Simulation summary

MnIn3O6 (R-3) was studied in hybrid DFT (HSE06), where its highest Mn on-site moment magnitude within atom-centered spheres equals 4.24 μ_B. Within hybrid DFT (HSE06), CoVSe<sub>4</sub> (Pmn2<sub>1</sub>) is found to have a highest V on-site moment magnitude within atom-centered spheres of 1.08 μ_B, a highest Co on-site moment magnitude within atom-centered spheres of 0.13 μ_B and a highest Se on-site moment magnitude within atom-centered spheres of 0.12 μ_B.